Crystal, Symmetry, System, Method, Result
VPt5Ni6, "Immm, No. 71", "(001)-oriented surface, 16.9 Å film", PBEsol, mean distance to the nearest neighbour 2.524 Å; distance between the film's outermost nuclei 14.98 Å; shortest distance between two atoms 2.419 Å
FeCo8Ni3, P-31m, "(10-10) surface, 3.7 Å film", r2SCAN, mean distance to the nearest neighbour 2.324 Å; distance between the film's outermost nuclei 2.288 Å; shortest distance between two atoms 2.268 Å
GaAl3P3As, "P3m1, No. 156", "(11-20)-oriented surface, 7.8 Å film", HSE06, mean distance to the nearest neighbour 2.338 Å; distance between the film's outermost nuclei 6.521 Å; shortest distance between two atoms 2.296 Å
hcp elemental tin, -, "(11-20)-oriented surface, 11.8 Å film", r2SCAN, mean distance to the nearest neighbour 3.102 Å; distance between the film's outermost nuclei 9.593 Å; shortest distance between two atoms 3.068 Å
Mn2Co4Ga2C, "I4/mmm, No. 139", "(101)-oriented surface, 16.8 Å film", PBEsol, mean distance to the nearest neighbour 2.023 Å; distance between the film's outermost nuclei 15.18 Å; shortest distance between two atoms 1.861 Å
Co2Pt2NiAl, -, "thin (010)-oriented layer, about 7 Å thick (on the ordered crystal's own axes), with Ru for the outermost Al", PBEsol, mean distance to the nearest neighbour 2.487 Å; height between the outermost atoms 5.543 Å; distance from a replaced site to the nearest atom of the rest of the film 2.536 Å
Ce2Si7, "Cmmm, No. 65", "(110)-oriented surface, 5.7 Å film", r2SCAN, mean distance to the nearest neighbour 2.574 Å; distance between the film's outermost nuclei 4.683 Å; shortest distance between two atoms 2.345 Å
hexagonal tantalum disilicide, -, "(11-20)-oriented surface, 7.9 Å film", r2SCAN, mean distance to the nearest neighbour 2.537 Å; distance between the film's outermost nuclei 7.026 Å; shortest distance between two atoms 2.455 Å